Compound  Space group  Case  Theory  Mean distance to the nearest neighbour [Å]  Distance between the film's outermost nuclei [Å]  Shortest distance between two atoms [Å]
SnGeSeTe  Cm  (010) surface, 4.2 Å film  DFT (PBEsol)  2.689  2.318  2.552